{"compound": "hydroxylated α-cristobalite SiO2(101) (single silanols, 4.9 OH/nm²)", "system": "band of the antisymmetric C-H stretch of CH2 bonded to C and Ru (2 modes per cell) at the reacting site after the step O-H* + Ru(EtCp)(dmpd) → O-Ru(dmpd)* + EtCpH (dmpd = 2,4-dimethylpentadienyl), 1.6 nm² cell", "method": "r²SCAN+rVV10", "remark": "such values missed their lab check in r2SCAN+rVV10; the product may have lower forms", "minimum harmonic wavenumber among the band's modes [cm⁻¹]": 3145, "position of the band's highest-lying mode in the harmonic approximation [cm⁻¹]": 3159}
{"compound": "β-Si3N4(0001) with 6.0 NH2 and 6.0 NH per nm²", "system": "band of the bend of NH bonded to two Si (the 2nd highest in wavenumber of 3 such; 2 modes per cell) at the reacting site after the step N-H* + Si(nPr)Cl3 → N-Si(nPr)Cl2* + HCl, 1.5 nm² cell", "method": "r²SCAN+rVV10", "remark": "such values missed their lab check in r2SCAN+rVV10; the product may have lower forms", "minimum harmonic wavenumber among the band's modes [cm⁻¹]": 1186, "position of the band's highest-lying mode in the harmonic approximation [cm⁻¹]": 1216, "harmonic vibrational frequency for an electric field normal to the surface [cm⁻¹]": 1189, "harmonic vibrational frequency (E ∥ surface) [cm⁻¹]": 1196}
{"compound": "hydroxylated α-Al2O3(0001) surface with 15.3 bridging OH groups per nm²", "system": "band of the C-C stretch of CH bonded to two C (mixed with the bend of CH bonded to two C; the highest in wavenumber of 3 such; 2 modes per cell) at the reacting site after the step O-H* + SiPh(OMe)3 → O-SiPh(OMe)2* + MeOH, 1.4 nm² cell", "method": "r²SCAN+rVV10", "remark": "such values missed their lab check in r2SCAN+rVV10; the product may have lower forms", "minimum harmonic wavenumber among the band's modes [cm⁻¹]": 1602, "position of the band's highest-lying mode in the harmonic approximation [cm⁻¹]": 1623}
{"compound": "hydroxylated monoclinic HfO2(-111), with 2.3 terminal OH and 2.3 bridging OH per nm²", "system": "band of the skeletal bend at CH bonded to two C and Hf (the lower in wavenumber of 2 such; 4 modes per cell) at the reacting site after the step O-H* + HfCp2Cl2 → O-Hf(C5H5)2Cl* + HCl, 1.3 nm² cell", "method": "r²SCAN+rVV10", "remark": "such values missed their lab check in r2SCAN+rVV10; the product may have lower forms", "minimum harmonic wavenumber among the band's modes [cm⁻¹]": 619, "position of the band's highest-lying mode in the harmonic approximation [cm⁻¹]": 628}